{"formula": "GeSi3O8", "sg": "P3221", "case": "P on Si's site, site 3a at 0.73 0 2/3", "xc": "r2SCAN with HSE06 band edges", "(+/−) level relative to the valence band maximum [eV]": 5.17, "(+/−) level's depth below the conduction band minimum [eV]": 1.80}
{"formula": "wurtzite zinc oxide", "case": "complex formed by lithium substituting for zinc and sulfur substituting for oxygen", "xc": "HSE06 hybrid DFT", "remark": "Li_Zn–S_O(+5) can rearrange into a lower defect; Li_Zn–S_O(+5) may not be converged; a level of Li_Zn(0) may be missing; Li_Zn probably holds its hole too weakly here; the host may rearrange around S_O(+2)", "pair binding energy (p-type limit, EF = Ev, isolated defects minus complex) [eV]": 3.31}
{"formula": "pyrochlore lutetium stannate", "case": "chlorine substituting for oxygen, site at 0.12 0.12 0.12, multiplicity 8, Wyckoff letter a", "xc": "r2SCAN with HSE06 band edges", "remark": "further charges may be stable", "(+/−) level relative to the valence band maximum [eV]": 4.19, "(+/−) level's depth below the conduction band minimum [eV]": 0.22}
{"formula": "RhSr2Si", "sg": "No. 160", "xc": "r2SCAN+rVV10", "E_f [eV/atom]": -0.57}
{"formula": "WMg3O6", "sg": "No. 148", "case": "native oxygen interstitial", "xc": "HSE06 hybrid DFT", "(2+/+) level relative to the valence band maximum [eV]": 0.97, "(2+/+) level's depth below the conduction band minimum [eV]": 3.84, "(+/0) level relative to the valence band maximum [eV]": 1.44, "(+/0) level's depth below the conduction band minimum [eV]": 3.36, "(0/2−) level relative to the valence band maximum [eV]": 2.76, "(0/2−) level's depth below the conduction band minimum [eV]": 2.04}
{"formula": "ordered Hf0.5Zr0.5O2", "sg": "No. 7", "case": "complex formed by aluminum substituting for hafnium and tantalum substituting for hafnium, chemically ordered alloy", "xc": "HSE06 hybrid DFT", "remark": "the host may rearrange around Al_Hf–Ta_Hf(+2); shallow levels aren't counted", "highest charge state in which the defect is stable [e]": 2}
{"formula": "tungstenite (tungsten disulfide)", "sg": "No. 194", "case": "niobium substituting for tungsten, Δμ at the growth limit of lowest defect ΔHf", "xc": "r2SCAN+rVV10 with HSE06 band edges", "defect formation energy E^f for a mid-gap Fermi level [eV]": -0.43}
{"formula": "hafnium oxide", "sg": "No. 29", "case": "complex formed by titanium substituting for hafnium and an interstitial hydrogen atom", "xc": "HSE06 hybrid DFT", "(2−/3−) level relative to the valence band maximum [eV]": 5.23, "(2−/3−) level's depth below the conduction band minimum [eV]": 0.85}